Compound  Space group  Case  Method  Result
Zr2Nb2C3  R-3m, rhombohedral  neutral carbon vacancy (VC) (next to 6 Nb), 28 atoms/cell  r²SCAN  mean outward shift of the defect site's first shell of neighbours 0.068 Å; largest shift of a host atom 0.075 Å
W6Nb3Mo3Pt4  Fmm2, orthorhombic  -  PET-OMAD-S (machine-learned potential)  transverse speed of sound in a polycrystal 2.143 km/s; elastic Debye temperature 287.2 K